First-principles data

According to r2SCAN, the fcc Cu(001)/Cl (7 atoms/nm²)/fcc Cu(001) interface (sequence from the lowest layer up, close-packed atomic rows parallel to each other) (remark: this method missed its lab check; an idealized interface) has a work of separation (at the weakest cut) of 0.45 J/m².
According to r2SCAN, the Σ65 (970)[001] symmetric tilt grain boundary in bcc W (remark: not checked against measurements) has a work of separation of 5.52 J/m².
At the RPBE level, the Σ21 (4-21)[11-2] symmetric tilt grain boundary in bcc Mo (remark: not checked against measurements) shows a work of separation of 3.84 J/m².
According to r2SCAN, the fcc Rh(001)/O (3.5 atoms/nm²)/fcc Rh(001) interface (sequence from the lowest layer up, close-packed atomic rows parallel to each other) (remark: this method missed its lab check; an idealized interface; it has moments that may be an artifact) has a work of separation (at the weakest cut) of 4.00 J/m².